Task: estimate the r2SCAN+rVV10 result for an inhibitor layer of 1,2,4-triazole (bound by triazole + OH* → C2H2N3* + H2O) on amorphous SiO2 with 4.1 OH per nm² (1.45 nm² cell) (remark: this method missed its lab check on layers' densities and losses; one patch of a glass that a learned potential made; the full layer is unfavourable at 200 °C and 100 Pa; the slab has a lower form; this layer may not form).
Answer: coverage at saturation, defined by site exhaustion or by further molecules gaining over 0.7 eV less than the first 3.4 molecules per nm²

Q: What does HSE06-D3(BJ)//r2SCAN+rVV10 give for an inhibitor layer of aniline (bound by aniline + OH* → C6H6N* + H2O) on amorphous TiO<sub>2</sub> with 4.1 OH/nm² (A = 1.46 nm² per cell) (remark: r2SCAN+rVV10 missed its lab check on layers' densities and losses; one patch of a glass that a learned potential made; the full layer is unfavourable at 200 °C and 100 Pa)?
A: The coverage at saturation, defined by site exhaustion or by further molecules gaining over 0.5 eV less than the first is 2.0 molecules per nm².

Q: What does RPBE//r2SCAN+rVV10 give for an inhibitor layer of benzoic acid (bound by PhCOOH → C7H5O2* + ½ H2) on bare molybdenum(110) (A = 1.54 nm² per cell) (remark: r2SCAN+rVV10 missed its lab check on layers' densities and losses)?
A: The coverage at saturation, defined by site exhaustion or by further molecules gaining over 2.0 eV less than the first is 2.0 molecules per nm².

Q: What does rev-vdW-DF2//r2SCAN+rVV10 give for an inhibitor layer of butanal (bound by butanal → C4H8O*) on Cu<sub>2</sub>O(100) slab with 5.6 bridge-bonded OH per nm² (native Cu oxide model) (A = 1.43 nm² per cell) (remark: r2SCAN+rVV10 missed its lab check on layers' densities and losses; sensitive to the site; this layer may not form)?
A: The coverage at saturation, defined by site exhaustion or by further molecules gaining over 0.5 eV less than the first is 5.6 molecules per nm².

Task: estimate the optB88-vdW//r2SCAN+rVV10 result for an inhibitor layer of 1,2,4-triazole (bound by triazole + OH* → C2H2N3* + H2O) on amorphous HfO<sub>2</sub> with 6.7 OH/nm² (A = 1.19 nm² per cell) (remark: r2SCAN+rVV10 missed its lab check on layers' densities and losses; one patch of a glass that a learned potential made).
Answer: coverage at saturation, defined by site exhaustion or by further molecules gaining over 0.8 eV less than the first 4.2 molecules per nm²

Q: What does rev-vdW-DF2//r2SCAN+rVV10 give for an inhibitor layer of benzoic acid (bound by PhCOOH → C7H5O2* + ½ H2) on bare copper(111) (A = 1.48 nm² per cell) (remark: r2SCAN+rVV10 missed its lab check on layers' densities and losses)?
A: The coverage at saturation, defined by site exhaustion or by further molecules gaining over 0.6 eV less than the first is 5.4 molecules per nm².

Task: estimate the HSE06-D3(BJ)//r2SCAN+rVV10 result for an inhibitor layer of (dimethylamino)trimethylsilane (bound by SiMe3(NMe2) → SiMe3(NMe2)*) on a-Al<sub>2</sub>O<sub>3</sub> (F coverage: 7.2 nm⁻²) (A = 1.11 nm² per cell) (remark: r2SCAN+rVV10 missed its lab check on layers' densities and losses; one more molecule would fit; one patch of a glass that a learned potential made; the slab has a lower form).
Answer: coverage at saturation, defined by site exhaustion or by further molecules gaining over 0.5 eV less than the first 0.9 molecules per nm²

Q: What does rev-vdW-DF2//r2SCAN+rVV10 give for an inhibitor layer of butyltrihydroxysilane (bound by Si(nBu)(OH)3 → SiC4H11O3* + ½ H2) on clean TiN (100) facet (A = 1.78 nm² per cell) (remark: r2SCAN+rVV10 missed its lab check on layers' densities and losses; its electronic state is in doubt)?
A: The coverage at saturation, defined by site exhaustion or by further molecules gaining over 1.6 eV less than the first is 5.6 molecules per nm².

Task: estimate the RPBE//r2SCAN+rVV10 result for an inhibitor layer of acetylacetone (enol) (bound by Hacac → C5H7O2* + ½ H2) on bare ruthenium(0001) (A = 1.57 nm² per cell) (remark: r2SCAN+rVV10 missed its lab check on layers' densities and losses).
Answer: coverage at saturation, defined by site exhaustion or by further molecules gaining over 1.9 eV less than the first 3.2 molecules per nm²

Task: estimate the optB88-vdW//r2SCAN+rVV10 result for an inhibitor layer of acetylacetone (enol) (bound by Hacac + OH* → C5H7O2* + H2O) on model ruthenium native oxide, disordered RuO<sub>2</sub> on Ru(0001), OH density 3.8 per nm² (A = 1.57 nm² per cell) (remark: r2SCAN+rVV10 missed its lab check on layers' densities and losses; its electronic state is in doubt; one patch of a glass that a learned potential made; sensitive to the site).
Answer: coverage at saturation, defined by site exhaustion or by further molecules gaining over 1.2 eV less than the first 2.5 molecules per nm²

Q: What does RPBE//r2SCAN+rVV10 give for an inhibitor layer of phenol (bound by phenol → C6H5O* + ½ H2) on bare tungsten(110) (A = 1.48 nm² per cell) (remark: r2SCAN+rVV10 missed its lab check on layers' densities and losses)?
A: The coverage at saturation, defined by site exhaustion or by further molecules gaining over 2.0 eV less than the first is 3.4 molecules per nm².

Q: What does optB88-vdW//r2SCAN+rVV10 give for an inhibitor layer of ethanethiol (bound by EtSH + NH2* → C2H5S* + NH3) on NH<sub>2</sub>/NH-terminated amorphous Si<sub>3</sub>N<sub>4</sub> (4.3 NH<sub>2</sub>/nm², 4.3 NH/nm²) (A = 1.16 nm² per cell) (remark: r2SCAN+rVV10 missed its lab check on layers' densities and losses; one patch of a glass that a learned potential made; the slab has a lower form; this layer may not form)?
A: The coverage at saturation, defined by site exhaustion or by further molecules gaining over 0.6 eV less than the first is 3.4 molecules per nm².

Q: What does rev-vdW-DF2//r2SCAN+rVV10 give for an inhibitor layer of acetic acid (bound by AcOH + OH* → C2H3O2* + H2O) on hydroxylated monoclinic ZrO<sub>2</sub>(-111) with 4.5 bridging OH nm⁻² (A = 1.33 nm² per cell) (remark: r2SCAN+rVV10 missed its lab check on layers' densities and losses)?
A: The coverage at saturation, defined by site exhaustion or by further molecules gaining over 1.0 eV less than the first is 4.5 molecules per nm².